DFT results

Formula & Symmetry & measured & Functional & Remark & E_f [eV per atom] \\
\hline
MgCo4Zn3 & P4/mmm & - & TM & doubtful: it includes the strain energy of another functional's geometry & 0.05 \\
Zr2TaSiGe & #26 & - & DFT-PBEsol & - & -0.86 \\
cesium lithium cadmium selenide CsLiCdSe2 & #8 & - & DFT-HSE06 & - & -1.17 \\
stannous chloride & #225 & SnCl2 (Pnma): formation enthalpy = -1.123 eV/atom (298 K) & DFT (LDA) & - & -1.16 \\
intermetallic Mn2Ag & #139 & - & MACE-MPA-0 (machine-learned potential) & not the ground state & 0.27 \\
CrCoCuSn & P4/nmm & - & DFT-PBEsol & - & 0.13 \\
Zn2Cr4CAs & #164 & - & DFT-r2SCAN & doubtful & 0.18 \\
sodium beryllium arsenide NaBe4As3 & #123 & - & BEEF-vdW & - & -0.16 \\